First-principles data

* LiNbO3-type ZnSnO3 (R3c): DFT (r2SCAN) formation energy per atom -1.74 eV atom⁻¹
* tungsten trioxide (Pbcn, No. 60): hybrid DFT (HSE06) formation energy per atom -2.12 eV atom⁻¹ [experimental value: WO3 (monoclinic, P21/c): formation enthalpy = -842.7 kJ/mol (298 K)]
* LiCu₂VS₄ (P222, No. 16): DFT (r2SCAN) formation energy per atom -0.86 eV atom⁻¹
* lithium telluride (P6₃/mmc, No. 194): r2SCAN+rVV10 formation energy per atom -1.07 eV atom⁻¹ [experimental value: Li2Te (Fm-3m): formation enthalpy = -355.64 kJ/mol (298.15 K)]